First-principles data

Formula, Symmetry, System, Method, Remark, Result
single layer of MoS2 in which 2.9 S per nm² have been exchanged for O, -, "reaction S(surface) + H2O(g) → O(surface) + H2S(g), lateral cell area of 1.40 nm²", RPBE//r2SCAN+rVV10, not checked against measurements, mean reaction energy (from zero up to this coverage) 0.95 eV; mean reaction energy (from 0.7 per nm² up to this coverage) 0.97 eV
amorphous Si3N4 surface with 4.3 NH2 and 4.3 NH groups per nm², -, "surface N atom (bonded to 2 H and Si, and to Hf of the adsorbate; 0.1 Å above the adsorbate-free surface's top heavy atom) beside intact adsorbed HfBr4, surface concentration Γ = 0.86 nm⁻²", HSE06 ΔSCF on r2SCAN+rVV10 geometries, "its lab check passed, but had no case like this; one small patch, and a learned potential made the glass; the surface is metastable, as it has a lower form; at best metastable, as a reacted form is lower", "core-level N 1s binding energy (from the vacuum level of the adsorbate-free surface, calibrated to one measured line) 403.41 eV; core-level N 1s binding-energy shift (relative to the substrate's own line) 2.33 eV"
Si, -, "pair made of substitutional Au and interstitial F (Au_Si–F_i), charge 0, spin 1, about Cs symmetry, nucleus: Au with 5 Si at 2.41 to 2.96 Å and 1 F at 2.50 Å, part of the defect, 2.41 Å from the atom with the most spin", HSE06, "transition-metal guests' couplings missed their lab check; the ground state is unsure; the orbital term is left out, and may be large", isotropic ¹⁹⁷Au hyperfine coupling a -72.5 MHz; axial ¹⁹⁷Au hyperfine coupling b (A∥ = a + 2b) -8.20 MHz
AlN, -, "Al self-interstitial (Al_i), lowest formation energy configuration for each q", DD-r2SCAN, not checked against measurements, "lowest principal value of the elastic dipole (positive if it expands the crystal) (charge +1, Fermi level at the valence band top) 7.6 eV; middle principal value of the elastic dipole (positive if it expands the crystal) (charge +1, Fermi level at the valence band top) 16.1 eV; highest principal value of the elastic dipole (positive if it expands the crystal) (charge +1, Fermi level at the valence band top) 43.7 eV"
amorphous oxide with a metal composition of In:Ga:Zn = 3:1:2, -, "O atom (bonded to 4 In at 2.16 to 2.21 Å), melt-quench model no. 2, without defects", LAK on r2SCAN geometries, such values missed their lab check; a learned potential made the glass, quadrupole coupling C_Q of ¹⁷O 2.17 MHz
one added water molecule (whole or as two hydroxyls) in amorphous In-Zn oxide (In:Zn = 1:3), -, "at a site beside a void where it rests at charge 0 as two hydroxyls, with O bonded to Zn at 2.01 Å, Zn at 2.04 Å, Zn at 2.06 Å, and O bonded to Zn at 2.04 Å, Zn at 2.08 Å, Zn at 2.09 Å", HSE06, "a learned potential made the glass; not checked against measurements, and a related check on crystals missed; one site in one model", energy as two hydroxyls less that as the whole molecule -1.25 eV
zinc-blende SiGe, -, "pair made of C substituting for Si and a Si vacancy (C_Si–V_Si), ordered alloy, total magnetic moment 0 μB for q = 0 and 1 μB for q = -1", DD-r2SCAN + one-dimensional multiphonon theory with HSE06 coupling, "the same atoms are lower as another defect; the spin is unsure; a lower electronic state was found; from an extrapolated curve; other routes probably dominate; near or past the s-wave limit, so it only shows fast capture; such values missed their lab check badly, and real capture can be far faster", direct multiphonon capture cross-section at 300 K (hole capture at charge -1) 9.4e-14 cm²
intermediate of the gas-phase protolysis Mo(CH2CHCH2)Cp(CO)2 + HCl → MoCpCl(CO)2 + CH3CHCH2, -, "singlet spin state, no reacting bonds other than Mo–C (old) and H–C (new)", ωB97X-D3(BJ), -, Mo-C distance (bond that the reaction breaks) 2.16 Å; Mo-C Mayer bond order (bond that the reaction breaks) 1.64; H-Cl distance (bond that the reaction breaks) 2.13 Å; H-Cl Mayer bond order (bond that the reaction breaks) 0.23; Mo-Cl distance (bond that the reaction forms) 3.57 Å; Mo-Cl Mayer bond order (bond that the reaction forms) 0.15
gaseous CH2OH, -, name: hydroxymethyl radical, ωB97M-V//ωB97X-D3(BJ), the ion is at best metastable, C 2p share of the extra electron's orbital in the relaxed anion 76 %; C 2s share of the extra electron's orbital in the relaxed anion 11 %; O 2p share of the extra electron's orbital in the relaxed anion 7 %; share of the extra electron's orbital in the relaxed anion that lies outside the free atoms' occupied shells 5 %; root-mean-square radius of the extra electron's orbital in the relaxed anion 1.5 Å
"freestanding HfO2 membrane with (001) faces and 4 cation layers, derived from the polar oIII polymorph (Pca2_1)", -, "polar along c, 2 O removed from each face per 26 Å² cell and 2 F added per O removed, polarity labels refer to the as-cut slab", r2SCAN+rVV10, "not checked against measurements; the film left that phase as it relaxed, and what it became depends on the search", effective coordination number in cation layer 1 (counted from the polarization's positive face) 6.9; effective coordination number in cation layer 2 (counted from the polarization's positive face) 6.8; effective coordination number in cation layer 3 (counted from the polarization's positive face) 6.8; effective coordination number in cation layer 4 (counted from the polarization's positive face) 6.9
H2SO4-mediated Al–O bond scission in the Al2O3 model cluster Al(OH)2(H2O)-OAl(OH)2(H2O) in water, -, "3 extra explicit H2O, [preassociated etchant] = 1 M, via initial coordination of the entering group to the metal", PBE0-D3(BJ)/SMD//B3LYP-D4, "this method missed its lab check; in ωB97M-V/SMD it lies below a neighboring minimum, so is no barrier from that side; includes the metal's uptake of water; the metal may hold too few waters; forms with a further bridge, which can be much lower, were left out", "Gibbs energy of the first transition state relative to the separated reactants (Al-O forms, 25 °C) -37.7 kJ/mol"
hexagonal WC, "P-6m2, no. 187", "bound H–vacancy pair, with the vacancy on the W site,, H coordinated by 1 C, vacancy formation energy included, H referenced to H2 gas and removed W to elemental W", PBEsol on rescaled r2SCAN geometries, not checked against measurements, solution energy (without zero-point energy) 6.28 eV; solution energy (with zero-point energy from r2SCAN) 6.41 eV